Calculated properties

the aqueous cleavage of the Si-N bond of the silicon-rich nitride cluster model Si(SiH₃)₃-NHSiH₃ by HF (3 further explicit waters, etchant at 1 mol/L, associative path) was studied in ωB97M-V/SMD//B3LYP-D4 (remark: this method missed its lab check; ωB97M-V's Si-N barriers are far below those from measured etch rates), where its ΔG‡(25 °C, largest rise from reactants or any earlier minimum) equals 56.9 kJ/mol, its log₁₀(k_TST/s⁻¹) per bond (25 °C, [etchant] = 1 M) equals 2.8 and its log10 of the bimolecular Eyring rate constant per bond (L mol⁻¹ s⁻¹, 25 °C, dilute limit) equals 2.8.
acid-promoted hydrolysis of the Si–C linkage in Si(OH)₃–CH₂Si(OH)₃ (model compound for SiC or SiCO) with aqueous H₃O⁺ (3 further explicit waters, etchant at 1 mol/L, an alternative to the lowest path found, direct path with no adduct) was studied in ωB97M-V/C-PCM//B3LYP-D4 (remark: this method missed its lab check; probably too high, as the hydronium must stay beside the bond), where its ΔG‡(25 °C, largest rise from reactants or any earlier minimum) equals 166.7 kJ/mol.
the aqueous cleavage of the Si-N bond of Si(NH2)2(OH)-NH2 (a cluster model of silicon nitride) by two HF (3 further explicit waters, etchant at 1 mol/L, its parts already together, associative path) was studied in PBE0-D3(BJ)/SMD//B3LYP-D4 (remark: this method missed its lab check; ωB97M-V's Si-N barriers are far below those from measured etch rates), where its ΔG‡(25 °C, largest rise from reactants or any earlier minimum) equals 46.5 kJ/mol and its lg(k/s⁻¹) per bond from Eyring theory at 25 °C and c(preassociated etchant) = 1 mol/L equals 4.6.
Within ωB97M-V/C-PCM//B3LYP-D4, Ge–O rupture in Ge(GeH₃)₂(OH)–OGeH₃ by HF₂⁻ in aqueous medium (cluster model, native GeOx) (3 further explicit waters, etchant at 1 mol/L, associative path) (remark: this method missed its lab check) is found to have a ΔG‡(25 °C, largest rise from reactants or any earlier minimum) of 52.9 kJ/mol and a log₁₀(k_TST/s⁻¹) per bond (25 °C, [etchant] = 1 M) of 3.5.
Within r²SCAN-D4/SMD//B3LYP-D4, aqueous H₂O₂ oxidizing the Si-Si bond of the silicon model cluster SiF₃-SiF₃ (3 further explicit waters, etchant at 1 mol/L, multistep oxidation) (remark: this method missed its lab check) is found to have a ΔG‡(25 °C, largest rise from reactants or any earlier minimum) of 19.3 kJ/mol and a log₁₀(k_TST/s⁻¹) per bond (25 °C, [etchant] = 1 M) of 9.4.
aqueous-phase Si–O bond cleavage by H2O in a Si(CH₃)(OH)₂-OH cluster model of low-k organosilicate glass (3 further explicit waters, in pure water, an alternative to the lowest path found, associative path) was studied in ωB97M-V/C-PCM//B3LYP-D4 (remark: this method missed its lab check), where its ΔG‡(25 °C, largest rise from reactants or any earlier minimum) equals 122.2 kJ/mol.
the Ge(SiH₃)(OH)₂-SiH₃ + H₂O₂ reaction in water (Ge–Si bond oxidation, cluster model of SiGe) (no further explicit waters, etchant at 1 mol/L, multistep oxidation) was studied in DLPNO-CCSD(T)/CBS//B3LYP-D4 plus ωB97M-V/SMD solvation (remark: this method missed its lab check; ωB97M-V's barriers for Ge and SiGe are far above those from measured etch rates), where its ΔG‡(25 °C, largest rise from reactants or any earlier minimum) equals 121.4 kJ/mol and its log₁₀(k_TST/s⁻¹) per bond (25 °C, [etchant] = 1 M) equals -8.5.
Within LC-ωPBE-D3(BJ)/SMD//B3LYP-D4, the Si-Si bond-breaking attack of HF₂⁻(aq) on the Si(SiH₃)F₂-SiH₃ cluster model of silicon (1 further explicit water, etchant at 1 mol/L, an alternative to the lowest path found, associative path) (remark: this method missed its lab check; rough, as a constrained structure stands in for a saddle; with so few waters the barrier may be far off) is found to have a ΔG‡(25 °C, largest rise from reactants or any earlier minimum) of 74.7 kJ/mol.
the cleavage of the Ta–O bond by H₃PO₄ in water for the TaO(OH)₂-OTaO(OH)₂ cluster model of Ta₂O₅ (no further explicit waters, etchant at 1 mol/L, an alternative to the lowest path found, a path on which the metal first binds the new group) was studied in PBE0-D3(BJ)/SMD//B3LYP-D4 (remark: this method missed its lab check; the metal has fewer neighbors than in many solids, so may react far more easily than its film; the metal may hold too few waters; ωB97M-V's barriers on metals are below measured ones; forms with a further bridge, which can be much lower, were left out), where its ΔG‡(25 °C, largest rise from reactants or any earlier minimum) equals 69.8 kJ/mol.
Within LC-ωPBE-D3(BJ)/SMD//B3LYP-D4, SiH(CH₃)₂-OSiH₃ (cluster model of a silylated oxide or low-k film) undergoing Si-O bond cleavage by F⁻ in water (3 further explicit waters, etchant at 1 mol/L, associative path) (remark: this method missed its lab check) is found to have a ΔG‡(25 °C, largest rise from reactants or any earlier minimum) of 78.6 kJ/mol and a log₁₀(k_TST/s⁻¹) per bond (25 °C, [etchant] = 1 M) of -1.0.
Within PBE0-D3(BJ)/SMD//B3LYP-D4, the aqueous cleavage of the Ge-Ge bond of Ge(GeH3)(OH)2-GeH3 (a cluster model of germanium) by F⁻ (no further explicit waters, etchant at 1 mol/L, associative path) (remark: this method missed its lab check; with so few waters the barrier may be far off; ωB97M-V's barriers for Ge and SiGe are far above those from measured etch rates) is found to have a ΔG‡(25 °C, largest rise from reactants or any earlier minimum) of 68.9 kJ/mol and a log₁₀(k_TST/s⁻¹) per bond (25 °C, [etchant] = 1 M) of 0.7.
Within r²SCAN-D4/SMD//B3LYP-D4, the H₃O⁺-promoted hydrolysis of the Si–N bond of the Si3N4 model cluster Si(OH)₃-NHSiH₃ in water (2 further explicit waters, etchant at 1 mol/L, associative path) (remark: this method missed its lab check; ωB97M-V's Si-N barriers are far below those from measured etch rates) is found to have a ΔG‡(25 °C, largest rise from reactants or any earlier minimum) of 31.1 kJ/mol and a log₁₀(k_TST/s⁻¹) per bond (25 °C, [etchant] = 1 M) of 7.4.